Simulation summary

Calculations on CaMg(AsO4)F [C2/c] with r²SCAN yield a percent a-axis strain at 1% volumetric strain of 0.37, an axial strain εb (%) at a volume strain of 1% of 0.20 and a percent c-axis strain at 1% volumetric strain of 0.45. Calculations on alpha-zinc orthovanadate with r²SCAN yield a percent a-axis strain at 1% volumetric strain of 0.44, an axial strain εb (%) at a volume strain of 1% of 0.32 and a percent c-axis strain at 1% volumetric strain of 0.24. With r²SCAN, we obtain for Hf2NbC3 [P-3m1] a percent a-axis strain at 1% volumetric strain of 0.33 and a percent c-axis strain at 1% volumetric strain of 0.33. With r²SCAN, we obtain for SrCu2Ge2 [I4/mmm] a percent a-axis strain at 1% volumetric strain of 0.33 and a percent c-axis strain at 1% volumetric strain of 0.34. With r²SCAN, we obtain for rhombohedral ordered In0.5Al0.5O [R-3m, #166] a percent a-axis strain at 1% volumetric strain of 0.36 and a percent c-axis strain at 1% volumetric strain of 0.29. With r²SCAN, we obtain for beta-sodium metaaluminate a percent a-axis strain at 1% volumetric strain of 0.42, an axial strain εb (%) at a volume strain of 1% of 0.15 and a percent c-axis strain at 1% volumetric strain of 0.43. With r²SCAN, we obtain for Ti6Si2B [P-62m] a percent a-axis strain at 1% volumetric strain of 0.30 and a percent c-axis strain at 1% volumetric strain of 0.40. With r²SCAN, we obtain for tetragonal Fe1 Ge3 La1 [I4mm, #107] a percent a-axis strain at 1% volumetric strain of 0.32 and a percent c-axis strain at 1% volumetric strain of 0.35. With r²SCAN, we obtain for β-mercury tetraborate a percent a-axis strain at 1% volumetric strain of 0.37, an axial strain εb (%) at a volume strain of 1% of 0.34 and a percent c-axis strain at 1% volumetric strain of 0.28. Calculations on C14 TaMn2 with r²SCAN (remark: In frozen waves, with the same functional and other k-points, the mode nearest to the one at 90 cm⁻¹ lies at 102, so that frequency is doubtful) yield a percent a-axis strain at 1% volumetric strain of 0.37 and a percent c-axis strain at 1% volumetric strain of 0.26. With r²SCAN+rVV10, we obtain for orthorhombic In1 S3 Sb1 [Pnma, #62] a percent a-axis strain at 1% volumetric strain of 0.30, an axial strain εb (%) at a volume strain of 1% of 0.14 and a percent c-axis strain at 1% volumetric strain of 0.56. With r²SCAN, we obtain for hexagonal Laves phase TaFe2 a percent a-axis strain at 1% volumetric strain of 0.33 and a percent c-axis strain at 1% volumetric strain of 0.33. Calculations on rhombohedral O12 Ta1 Y6 [R-3, #148] with r²SCAN (remark: In frozen waves, with the same functional and other k-points, the mode nearest to the one at 87 cm⁻¹ lies at 117, so that frequency is doubtful) yield a percent a-axis strain at 1% volumetric strain of 0.33 and a percent c-axis strain at 1% volumetric strain of 0.34. With r²SCAN+rVV10, we obtain for Mg5Te4Se [P3m1] a percent a-axis strain at 1% volumetric strain of 0.34 and a percent c-axis strain at 1% volumetric strain of 0.33. With r²SCAN, we obtain for hexagonal Si1 Ti2 [P-62m, #189] a percent a-axis strain at 1% volumetric strain of 0.26 and a percent c-axis strain at 1% volumetric strain of 0.47. With r²SCAN, we obtain for monoclinic In1 O8 Se2 V1 [Pm, #6] a percent a-axis strain at 1% volumetric strain of 0.57, an axial strain εb (%) at a volume strain of 1% of 0.05 and a percent c-axis strain at 1% volumetric strain of 0.39. Calculations on FeSnSbO6 [P42nm] with r²SCAN+U yield a percent a-axis strain at 1% volumetric strain of 0.40 and a percent c-axis strain at 1% volumetric strain of 0.19. Calculations on Ba2SrO3 [Immm] with r²SCAN yield a percent a-axis strain at 1% volumetric strain of 0.34, an axial strain εb (%) at a volume strain of 1% of 0.34 and a percent c-axis strain at 1% volumetric strain of 0.32. Calculations on orthorhombic O3 Sr1 Ta1 [Pnma, #62] with r²SCAN yield a percent a-axis strain at 1% volumetric strain of 0.37, an axial strain εb (%) at a volume strain of 1% of 0.28 and a percent c-axis strain at 1% volumetric strain of 0.35. Calculations on tetragonal Os2 P2 Sr1 [I4/mmm, #139] with r²SCAN yield a percent a-axis strain at 1% volumetric strain of 0.10 and a percent c-axis strain at 1% volumetric strain of 0.80. With r²SCAN, we obtain for monoclinic Co1 Sc2 Si2 [C2/m, #12] a percent a-axis strain at 1% volumetric strain of 0.33, an axial strain εb (%) at a volume strain of 1% of 0.33 and a percent c-axis strain at 1% volumetric strain of 0.35. With r²SCAN, we obtain for orthorhombic Ag2 Ba1 S4 Sn1 [I222, #23] a percent a-axis strain at 1% volumetric strain of 0.04, an axial strain εb (%) at a volume strain of 1% of 0.52 and a percent c-axis strain at 1% volumetric strain of 0.44. Calculations on DyZn2 [Imma] with r²SCAN yield a percent a-axis strain at 1% volumetric strain of 0.27, an axial strain εb (%) at a volume strain of 1% of 0.36 and a percent c-axis strain at 1% volumetric strain of 0.37. Calculations on tetragonal Al2 B2 F2 O6 Sn1 [I41/amd, #141] with r²SCAN yield a percent a-axis strain at 1% volumetric strain of 0.17 and a percent c-axis strain at 1% volumetric strain of 0.66.